Calculations on K3 Pr2 S6 Y1 (C2/m) with PBEsol yield a mean bond length at the Pr site for 6-fold coordination of 2.809 Å and a mean bond length at the Y site for 6-fold coordination of 2.751 Å.